Calculations on holes in MgGa2TeO6 (C2/c) with HSE06+SOC yield a thermoelectric power at 300 K and a carrier density of 1e+18 cm⁻³ of 755 μV K⁻¹, a thermoelectric power at 300 K and a carrier density of 1e+19 cm⁻³ of 556 μV K⁻¹, a thermoelectric power at 300 K and a carrier density of 1e+20 cm⁻³ of 359 μV K⁻¹ and a thermoelectric power at 300 K and a carrier density of 1e+21 cm⁻³ of 168 μV K⁻¹.

With r2SCAN+SOC, we obtain for holes in AgBF4 (silver fluoborate) (Pnma) (remark: The holes are so heavy that they may hop rather than move in bands, which the calculation assumes) a thermoelectric power at 300 K and a carrier density of 1e+18 cm⁻³ of 832 μV K⁻¹, a thermoelectric power at 300 K and a carrier density of 1e+19 cm⁻³ of 634 μV K⁻¹, a thermoelectric power at 300 K and a carrier density of 1e+20 cm⁻³ of 435 μV K⁻¹ and a thermoelectric power at 300 K and a carrier density of 1e+21 cm⁻³ of 237 μV K⁻¹.

With HSE06+SOC, we obtain for electrons in In3AlAs4 (P-43m) a thermoelectric power at 300 K and a carrier density of 1e+18 cm⁻³ of -154 μV K⁻¹ and a thermoelectric power at 300 K and a carrier density of 1e+19 cm⁻³ of -47 μV K⁻¹.

Calculations on holes in Sr2Bi2O7 (Imma) with r2SCAN+SOC (remark: The undoped crystal's own electrons and holes change the coefficient by 10 μV/K or more up to 10¹⁸ per cm³ at 600 K and up to 10¹⁹ at 900 K, and the second set's often at heavier doping and lower temperature too. Those values, of which some even have their sign reversed, hang on the gap, and on giving electrons and holes the same relaxation time. r2SCAN usually makes a gap too narrow. HSE06 gives these bands a gap of 1.71 eV) yield a thermoelectric power at 300 K and a carrier density of 1e+18 cm⁻³ of 695 μV K⁻¹, a thermoelectric power at 300 K and a carrier density of 1e+19 cm⁻³ of 496 μV K⁻¹, a thermoelectric power at 300 K and a carrier density of 1e+20 cm⁻³ of 298 μV K⁻¹ and a thermoelectric power at 300 K and a carrier density of 1e+21 cm⁻³ of 106 μV K⁻¹.

With HSE06, we obtain for holes in orthorhombic scandium tungstate (remark: The holes are so heavy that they may hop rather than move in bands, which the calculation assumes) a thermoelectric power at 300 K and a carrier density of 1e+18 cm⁻³ of 706 μV K⁻¹, a thermoelectric power at 300 K and a carrier density of 1e+19 cm⁻³ of 508 μV K⁻¹, a thermoelectric power at 300 K and a carrier density of 1e+20 cm⁻³ of 312 μV K⁻¹ and a thermoelectric power at 300 K and a carrier density of 1e+21 cm⁻³ of 128 μV K⁻¹.

With r2SCAN+SOC, we obtain for holes in SmAlGe (I4_1md) (remark: The undoped crystal's own electrons and holes change the coefficient by 10 μV/K or more up to 10²⁰ per cm³ at 300 K, up to 10²⁰ at 600 K and up to 10²¹ at 900 K, and the second set's often at heavier doping and lower temperature too. Those values, of which some even have their sign reversed, hang on the overlap, and on giving electrons and holes the same relaxation time. r2SCAN can close a real gap. In the DFT code and without spin-orbit coupling, HSE06 gives these bands no gap) a thermoelectric power at 300 K and a carrier density of 1e+18 cm⁻³ of -2 μV K⁻¹, a thermoelectric power at 300 K and a carrier density of 1e+19 cm⁻³ of 4 μV K⁻¹, a thermoelectric power at 300 K and a carrier density of 1e+20 cm⁻³ of 50 μV K⁻¹ and a thermoelectric power at 300 K and a carrier density of 1e+21 cm⁻³ of 38 μV K⁻¹.

With r2SCAN+SOC, we obtain for holes in MgZn3W4O16 (P2) a thermoelectric power at 300 K and a carrier density of 1e+18 cm⁻³ of 735 μV K⁻¹, a thermoelectric power at 300 K and a carrier density of 1e+19 cm⁻³ of 536 μV K⁻¹, a thermoelectric power at 300 K and a carrier density of 1e+20 cm⁻³ of 339 μV K⁻¹ and a thermoelectric power at 300 K and a carrier density of 1e+21 cm⁻³ of 148 μV K⁻¹.

Calculations on holes in SrCaO2 (R-3m) with r2SCAN+SOC yield a thermoelectric power at 300 K and a carrier density of 1e+18 cm⁻³ of 661 μV K⁻¹, a thermoelectric power at 300 K and a carrier density of 1e+19 cm⁻³ of 464 μV K⁻¹, a thermoelectric power at 300 K and a carrier density of 1e+20 cm⁻³ of 276 μV K⁻¹ and a thermoelectric power at 300 K and a carrier density of 1e+21 cm⁻³ of 124 μV K⁻¹.